rev-vdW-DF2 gives an ordered monolayer of the thiol C6H5F9S (R-SH → RS* + ½ H2, R = 1H,1H,2H,2H-perfluorohexyl) on bare Mo(110) surface (2.86 molecules/nm², 1 per cell) (remark: this kind of calculation missed its lab check) a film thickness from the topmost atom of the uncoated substrate to the topmost atom of the monolayer, ignoring hydrogen of 8.1 Å.
rev-vdW-DF2 predicts that an ordered monolayer of the phosphonic acid C11H25O3P (R-PO(OH)2 → RPO3H* + ½ H2, R = undecyl) on bare Cu(100) surface (4.51 molecules/nm², 2 per cell) (remark: this kind of calculation missed its lab check) has a film thickness from the topmost atom of the uncoated substrate to the topmost atom of the monolayer, ignoring hydrogen of 14.2 Å.
rev-vdW-DF2 gives an ordered monolayer of the thiol C2H6S (R-SH → RS* + H*, R = ethyl, H* on a surface anion) on pristine (0001) face of the α polymorph of Al2O3 (5.11 molecules/nm², 1 per cell) (remark: this kind of calculation missed its lab check) a film thickness from the topmost atom of the uncoated substrate to the topmost atom of the monolayer, ignoring hydrogen of 4.9 Å.
rev-vdW-DF2 gives an ordered monolayer of the sulfonic acid C12H26O3S (R-SO3H → RSO3* + H*, R = dodecyl, H* on a surface anion) on bare (101) surface of anatase TiO2 (3.45 molecules/nm², 2 per cell) (remark: this kind of calculation missed its lab check) a film thickness from the topmost atom of the uncoated substrate to the topmost atom of the monolayer, ignoring hydrogen of 12.1 Å.